DFT results

With rev-vdW-DF2, we obtain for MgSn5O6 [P4mm] (at 1.5 GPa) an electron effective mass of 0.34 m_e. With r²SCAN+D4, we obtain for Al2GaPAs2 [Imm2] (remark: doubtful: the differences between the cells may be largely numerical noise or rounding) an electron effective mass of 0.33 m_e. With HSE06+D3, we obtain for C2Cl2FNS [P212121] (+1.2% biaxial strain in the (001) plane) an electron effective mass of 2.89 m_e. Calculations on C2N2Se3 [Pnma] (at 3 GPa) with HSE06+D3(BJ) yield an electron effective mass of 0.61 m_e. Calculations on Cd3GeS3Te [Amm2] (-4.5% biaxial strain in the (001) plane) with HLE17 yield an electron effective mass of 0.39 m_e. With TASK, we obtain for CuGaSi2O6 [R3] (-1% biaxial strain in the (0001) plane) an electron effective mass of 0.42 m_e. With r²SCAN+rVV10, we obtain for Bi2Te3 [C2] an electron effective mass of 0.12 m_e. In experiments on Bi2Te3 (tetradymite, R-3m), the electron mass is 0.58 m_e (density-of-states). With r2SCAN, we obtain for Hg2Be3Se5 [R3m] an electron effective mass of 0.09 m_e. With LDA, we obtain for Ca4SnGeTe6 [C2/m] (remark: doubtful) an electron effective mass of 0.11 m_e. With PBEsol, we obtain for CdZn5STe3Se2 [Pm] (on the lattice of MgZn5STe3Se2) an electron effective mass of 0.09 m_e. Calculations on hexagonal Be3N2 (-1.5% biaxial strain in the (0001) plane) with rSCAN yield an electron effective mass of 0.35 m_e. Calculations on spinel ZnGa2O4 [Fd-3m] (+1.6% uniaxial strain along [001], other dimensions held) with r2SCAN yield an electron effective mass of 0.25 m_e. Calculations on SrPb2SnTe3S [Pm] (-1% uniaxial strain along [100]) with HSE06 yield an electron effective mass of 0.31 m_e. Calculations on a two-dimensional (2D) nanosheet of ScSbSe3 (+1.6% biaxial strain in its plane) with PBEsol yield an electron effective mass of 0.19 m_e. Calculations on SrAg2GeS3Se [P21] with r2SCAN yield an electron effective mass of 0.25 m_e. Calculations on Ga3AlSe2S2 [P3m1] (+2.4% uniaxial strain along [1-100]) with HSE06+D3 yield an electron effective mass of 0.50 m_e. Calculations on C2Cl4N3P [Cmcm] (+1% biaxial strain in the (001) plane, other dimensions held) with r²SCAN+D3(BJ) (remark: doubtful) yield an electron effective mass of 4.68 m_e. With mBEEF, we obtain for BaYSe2Cl [P4/mmm] an electron effective mass of 0.44 m_e. With HSE06, we obtain for RbPbRhF6 [F-43m] (at 4 GPa) an electron effective mass of 0.71 m_e. Calculations on GaAl4As4Sb [I-4m2] with PBEsol yield an electron effective mass of 0.11 m_e. With PBEsol+D3(BJ), we obtain for Cd2SiGeP3Sb [P1] an electron effective mass of 0.10 m_e. With r²SCAN+rVV10, we obtain for C5H8Te3 [C2/c] an electron effective mass of 0.88 m_e. Calculations on HfTi3O8 [Immm] (-0.8% uniaxial strain along [100]) with r²SCAN+D3(BJ)-ATM (remark: doubtful) yield an electron effective mass of 1.08 m_e. Calculations on Zn2Ga3AlO8 [R-3m] (+1.8% shear strain between [1-100] and [0001]) with r2SCAN yield an electron effective mass of 0.28 m_e. With PBEsol, we obtain for ZnMn2TiO6 [R3] (remark: doubtful) an electron effective mass of 1.70 m_e. Calculations on CdClI [P21/m] (+3.6% uniaxial strain along [001]) with r²SCAN+D3(BJ) yield an electron effective mass of 0.32 m_e. With LDA, we obtain for Ba3CaHf2S8 [P-3m1] an electron effective mass of 0.42 m_e. Calculations on C6H9N5Pd [P-1] (at 4 GPa) with TASK (remark: doubtful) yield an electron effective mass of 4.11 m_e. With PBEsol, we obtain for y-Y2Si2O7 (+1% biaxial strain in the (010) plane, other dimensions held) an electron effective mass of 0.47 m_e. With PBEsol, we obtain for Ba2AuO2I [R-3m] an electron effective mass of 0.59 m_e. Calculations on SnS [P21/m] with r²SCAN+rVV10 yield an electron effective mass of 0.21 m_e. Measurements on SnS (Pnma) find an electron mass of 0.45 m_e (density-of-states, approximate). Calculations on Al2SeSCl2 [Pm] (-1.2% uniaxial strain along [010]) with r²SCAN+D3(BJ) yield an electron effective mass of 0.47 m_e.